DFT results

formula, symmetry, case, theory, remark, result
In3AlAs4, P-43m, "Sr_In defect, ordered alloy, at the chemical-potential limit that minimizes the defect formation energy, μ_Sr = -2.61 eV and μ_In = -0.61 eV referenced to the elements", r2SCAN+rVV10 with HSE06 band edges, the defect may not keep this charge in a larger cell; not checked against measurements, "formation energy (charge +2, Fermi level at VBM) 2.86 eV"
gas-phase ion-pair formation e⁻ + SiF3(hmds) → SiF2(hmds)⁺ (rearranged) + F⁻ + e⁻, -, hmds: bis(trimethylsilyl)amido, r2SCAN-D4//ωB97X-D3(BJ), not checked against measurements, 0 K thermochemical limit for the reaction 9.05 eV
N on O's site in amorphous In-Zn oxide (In:Zn = 1:2), -, "at an O site originally bonded to Zn at 1.94 Å, In at 2.17 Å, In at 2.17 Å, Zn at 2.32 Å, Fermi level at the conduction band minimum, against ½N2 and ½O2", HSE06, "a learned potential made the glass; not checked against measurements, and a related check on crystals missed; a single hole may be bound too weakly; one site in one model", E_f (q = 0) 4.68 eV
clean (10-10) face of ZnO in the wurtzite structure, -, "etch step CH2F2(g) → CH2F (on 1 O and 1 Zn) + F (on 1 Zn), with the surface's Zn-O formed, and Zn-O parted (CH2F2 breaking its C-F bond), simulation box with 1.34 nm² in-plane area", rev-vdW-DF2//r2SCAN+rVV10, not checked against measurements, reactant adsorption energy (negative if bound) -0.52 eV; product energy relative to the separated reactants -1.38 eV
HfZrO4, Pc, "Al on Hf's site next to Si on Hf's site, polar orthorhombic phase, Hf and Zr in alternate (001) planes, charge 0, spin 1/2, about C1 symmetry, nucleus: Al with 6 O at 1.83 to 2.08 Å, part of the defect, 1.83 Å from the atom with the most spin", HSE06, "a lower, rearranged state exists; the isotropic part lacks core polarization", ²⁷Al principal hyperfine constant Aii (smallest in magnitude) -27.1 MHz; ²⁷Al principal hyperfine constant Aii (middle in magnitude) -31.2 MHz; largest-magnitude principal value of the ²⁷Al hyperfine tensor -31.4 MHz
amorphous SiO2 with 4.1 OH/nm², -, "band of the antisymmetric Si-O stretch of O bonded to Mo and Si (one mode per cell) at the reacting site after the step O-H* + (O)2MoCl3* → (O)3MoCl2* + HCl (earlier: MoCl5 binds at O-H and loses Cl as HCl, then the grafted group loses Cl as HCl to another O-H), computational cell 1.5 nm² in area", PBEsol, "not checked against measurements; one small patch, and a learned potential made the glass; the product may have lower forms", "infrared intensity I⊥ (per cell, field perpendicular to the surface plane) 1.7 km/mol"
monoclinic gallium oxide, -, "O_i–H_i pair, spin magnetic moments of 0 and 1 μB in charge states +1 and 0, respectively", DD-r2SCAN, a lower electronic state was found; one charge is never the lowest (negative U); from an extrapolated curve; such values missed their lab check, "reorganization energy in charge state 0, from the optimized geometry of charge state +1 5.71 eV"
otherwise hydrogen-covered silicon (111) face, -, "band of the symmetric Si-H stretch of SiH3 bonded to Si (2 modes per cell) at the reacting site after the step Si2H6(g) → SiH3* + SiH3* (at two neighbouring top atoms (bare Si and bare Si)), computational cell 1.2 nm² in area", PBEsol, the product may have lower forms, mean internuclear distance r of the bonds taking part in the stretch 1.500 angstrom